Within PBEsol + Kubo-Greenwood, random substitution of silicon by osmium in OsSi (Pm$\bar{3}$m, cubic) (orientational average without atomic motion, starting from ferromagnetic order, defects on 12% of silicon positions or 6.1 out of 100 sites in the crystal) (remark: spin-orbit coupling, which is left out, would probably raise it; relaxed without spin) is found to have a residual resistivity of one spin channel alone (spin parallel to the starting moments) of 310 μΩ cm and a residual resistivity of one spin channel alone (spin antiparallel to the starting moments) of 310 μΩ cm.